* MoSeTe in Cm: DFT-PBEsol (remark: doubtful: it includes the strain energy of another functional's geometry) energy of formation -0.5 eV/atom